Compound	Space group	Case	Theory	Remark	Result
intermetallic VCo5Pt6	Immm	-	r2SCAN + SOC	-	V orbital moment for magnetization along the a axis 0.007 Bohr magnetons
zirconium tantalum nitride (ZrTaN)	P4/nmm	-	r²SCAN	-	spectral width of the indefinite-permittivity range 0.00 eV
C24H24O2S6	P-1	-	r2SCAN+rVV10 shifted to the HSE06 gap	-	direct contribution to the absorption coefficient at 589 nm 3.9 per μm
rhombohedral lanthanum aluminum oxide	R-3c	Vac_O–Vac_O complex	HSE	-	metastable transition level (+3/+4) above E_v 3.50 eV; metastable transition level (+3/+4) below E_c 1.96 eV; metastable triple donor level (+2/+3) above E_v 3.30 eV; metastable triple donor level (+2/+3) below E_c 2.17 eV
intermetallic CrPd5Ag2	I4/mmm	-	r2SCAN + SOC	-	magnetic anisotropy constant K -1.04 MJ/m³; anisotropy energy E_ani -0.79 meV per magnetic atom
Sr2SnO2S2	C2/m	-	r²SCAN	-	m* (hole polaron) 4.7 m_0
a-(Bi2O3)0.301(Ga2O3)0.203(TiO2)0.241(TeO2)0.256	-	-	r²SCAN	a learned potential made the glass	static dielectric constant 22.383
YNiIr2B	P4/mmm	193Ir Mössbauer spectrum	r²SCAN	-	Ir quadrupole splitting -3.14 mm/s; zz component of the Ir electric-field-gradient tensor in its principal axis system -18.9 ×10²¹ V/m²; η of the EFG at Ir 0.70
cesium calcium iron chloride (CsCaFe2Cl8)	C2/m	-	HSE	-	calculated energy gap 0.25 eV
intermetallic CrPdPt4	Pmmm	-	r2SCAN + SOC	-	magnetic anisotropy constant K 4.00 MJ/m³; anisotropy energy E_ani 2.2 meV per magnetic atom
lanthanum iridium phosphide (LaIr2P)	Cmcm	-	r²SCAN	-	η of the EFG at La 0.15
intermetallic Ni2Cu	I4/mmm	-	r2SCAN + SOC	-	magnetic anisotropy constant K -1.15 MJ/m³; anisotropy energy E_ani -0.12 meV per magnetic atom
intermetallic Zr4FeAu	P4/mcc	-	r2SCAN + SOC	-	magnetic anisotropy constant K -0.38 MJ/m³; anisotropy energy E_ani -0.29 meV per magnetic atom
Ni3Pt2	I4/mmm	-	r2SCAN + SOC	-	m_orb(Pt) for M ∥ c 0.059 Bohr magnetons; Pt orbital moment for magnetization along the a axis 0.077 Bohr magnetons
TlLuTe2	R-3m	interstitial Lu	HSE	further charges may be stable	triple donor level (+2/+3) above E_v 0.05 eV; triple donor level (+2/+3) below E_c 0.91 eV; double donor level (+1/+2) above E_v 0.31 eV; double donor level (+1/+2) below E_c 0.65 eV; donor level (0/+1) above E_v 0.95 eV; donor level (0/+1) below E_c 0.01 eV
intermetallic La3Ir2Ga3	C2/m	-	r²SCAN	-	zz component of the Ir electric-field-gradient tensor in its principal axis system 51.9 ×10²¹ V/m²; η of the EFG at Ir 0.46; unsigned quadrupole coupling constant (QCC) of Ir 1025 MHz; highest NQR transition frequency for Ir 530 MHz
epsilon-iron monosilicide	-	-	r2SCAN + SOC	-	Fe orbital magnetic moment (spin quantization axis along [0 1 −0.53]) 0.035 Bohr magnetons; Fe orbital moment for magnetization along the a axis 0.032 Bohr magnetons
SiC(111)B (F-43m)/GdVO4(110) (I41/amd) heterojunction	-	-	r2SCAN+rVV10 with HSE06 band edges	4f levels left out	VBO (SiC − GdVO4) 3.03 eV; CBO (SiC − GdVO4) 0.80 eV
tetragonal yttrium oxide fluoride	-	Y-site vanadium	r2SCAN with HSE06 band edges	-	double acceptor level (−2/−1) above E_v 5.62 eV; double acceptor level (−2/−1) below E_c 1.02 eV; triple acceptor level (−3/−2) above E_v 6.20 eV; triple acceptor level (−3/−2) below E_c 0.43 eV; transition level (−4/−3) above E_v 6.59 eV; transition level (−4/−3) below E_c 0.04 eV
AgCu2PSe4	I-42m	-	GW (G₀W₀@r2SCAN)	-	calculated minimum direct energy gap 1.15 eV; calculated band gap in the presence of spin-orbit coupling 1.12 eV; calculated E_g^dir (with SOC) 1.12 eV
SrAl2S4	Fddd	holes	r2SCAN + SOC	-	maximum power factor per unit relaxation time (PF/τ) at 900 K 19 ×10¹⁰ W/(m K² s)
C14 MgCo2	P63/mmc	-	GGA-PBEsol	-	plasma frequency of the majority-spin carriers 3.1 eV; majority-spin electronic density of states N_↑(E_F) 0.26 per eV per atom; EPC constant λ (majority spin) 0.15; transport e-ph coupling strength of majority-spin electrons 0.17; ω_p for minority-spin electrons 2.7 eV; N(E_F) for minority spin 0.92 per eV per atom
La4IrTe3	P2/c	-	r2SCAN+rVV10	-	zz component of the Ir electric-field-gradient tensor in its principal axis system 36.0 ×10²¹ V/m²; η of the EFG at Ir 0.13; unsigned quadrupole coupling constant (QCC) of Ir 711 MHz; highest NQR transition frequency for Ir 356 MHz
barium palladium phosphide (Ba8PdP2)	C2/m	-	r²SCAN	-	η of the EFG at P 0.11